DFT (r2SCAN) gives rhombohedral Ga2RuMgSc4 in R-3m a bulk modulus of 87 GPa. DFT (r2SCAN) gives Mg2Cu3Ga in P63/mmc a bulk modulus of 100 GPa. DFT (r2SCAN) gives monoclinic BaNa2Si2O6 in P2_1 a bulk modulus of 62 GPa. DFT (r2SCAN) predicts that BaNi2In2 in C2/m has a bulk modulus of 49 GPa. DFT (r2SCAN) predicts that monoclinic Sr2Nb2O7 (strontium pyroniobate) in C2/m has a bulk modulus of 80 GPa. r²SCAN+rVV10 gives tetragonal ThBa2S6 in P4_2/nmc a bulk modulus of 52 GPa. DFT (r2SCAN) gives tetragonal Sn4Pd3ScSr2 in P-4m2 a bulk modulus of 72 GPa. DFT (r2SCAN) predicts that Zr9Al4O3 in P63/mmc has a bulk modulus of 139 GPa. DFT (r2SCAN) gives tetragonal Sn2CuPd6 in P4_2/mnm a bulk modulus of 164 GPa. r²SCAN+rVV10 gives monoclinic Ba2GeBiAs in P2_1/m a bulk modulus of 28 GPa. r²SCAN+rVV10 gives monoclinic Ga2Ba3As4 in C2/m a bulk modulus of 36 GPa. r²SCAN+U predicts that double perovskite yttrium nickel manganite has a bulk modulus of 194 GPa.